DFT results

| Crystal | Space group | Functional | Result |
|---|---|---|---|
| Ag2ZnSnS4 (AZTS) | I-4, #82 | an optimally tuned hybrid with spin-orbit coupling | calculated band gap 2.0 eV |
| V5SiC2(112) surface | I4/mcm, #140 | r2SCAN | surface formation energy 3.0 J/m^2 |